First-principles data

CuCo3Pd2Se8 in R3m / r2SCAN / permittivity at 633 nm (ε1): 3.8 / permittivity at 633 nm (ε2): 18